{"compound": "GeBiSe", "space_group": "C2/m", "method": "r2SCAN+D3(BJ)", "mean distance from Bi to its 3 nearest neighbours [Å]": 2.849}
{"compound": "Ge2BiAsSe2", "space_group": "Cm", "system": "1 + 1 superlattice", "method": "r2SCAN+D3(BJ)", "mean distance from Bi to its 3 nearest neighbours [Å]": 2.741, "mean distance from As to its 3 nearest neighbours [Å]": 2.603}